Computed values

In₄Sb₃P (No. 215) (+1.5% uniaxial strain parallel to [110]) was studied in DFT-LDA, where its ρ_calc equals 5.667 g/cm³, its average nearest-neighbor distance equals 2.659 angstrom, its distance from antimony to the closest atom in its first coordination shell equals 2.776 angstrom, its largest Sb–ligand distance in the first coordination shell equals 2.788 angstrom and its mean transverse normal strain equals -0.453 %.

Within DFT (PBE), β-nickel monoaluminide is found to have a ρ_calc of 5.871 g/cm³, an average nearest-neighbor distance of 2.506 angstrom, an a of 2.894 angstrom and a mean distance d_avg of the 8 nearest atoms from the Al site of 2.506 angstrom. In experiments on it, the density is 5.86 g/cm³ and a = 2.88 Å (CsCl type, 298 K).

CaMn2Pb2 (I4/mmm) was studied in DFT (PBE) (remark: not the ground state), where its ρ_calc equals 7.375 g/cm³, its average nearest-neighbor distance equals 2.914 angstrom, its a equals 4.505 angstrom, its c lattice constant equals 12.52 angstrom and its mean distance d_avg of the 5 nearest atoms from the Pb site equals 2.822 angstrom.

SnHf₃O₈ (No. 25) was studied in DFT (PBE), where its ρ_calc equals 9.455 g/cm³, its average nearest-neighbor distance equals 2.048 angstrom, its a equals 3.572 angstrom, its unit-cell edge length b equals 7.239 angstrom, its c lattice constant equals 5.313 angstrom and its mean distance d_avg of the 4 nearest atoms from the Sn site equals 2.056 angstrom.

In₄Ni₃Pt (No. 146) was studied in DFT (PBE), where its ρ_calc equals 10.23 g/cm³, its average nearest-neighbor distance equals 2.666 angstrom, its a equals 7.376 angstrom, its c lattice constant equals 8.579 angstrom and its mean distance d_avg of the 13 nearest atoms from the In site equals 2.956 angstrom.

Within DFT (PBEsol), NiIrY₂ (No. 225) is found to have a ρ_calc of 9.358 g/cm³, an average nearest-neighbor distance of 2.913 angstrom, an a of 6.726 angstrom and a mean distance d_avg of the 8 nearest atoms from the Y site of 2.913 angstrom.

Within DFT (PBE), Co₃ZrP₂ (No. 191) is found to have a ρ_calc of 7.319 g/cm³, an average nearest-neighbor distance of 2.356 angstrom, an a of 5.013 angstrom, a c lattice constant of 3.440 angstrom and a mean distance d_avg of the 18 nearest atoms from the Zr site of 2.991 angstrom.

Cd₄SeTe₃ (No. 8) (ordering with Cm symmetry, 46% of pairs unlike) was studied in DFT (PBEsol), where its ρ_calc equals 5.791 g/cm³, its average nearest-neighbor distance equals 2.720 angstrom, its a equals 14.80 angstrom, its unit-cell edge length b equals 9.030 angstrom, its c lattice constant equals 10.77 angstrom and its angle between the a and c axes of the conventional cell equals 133.4 deg.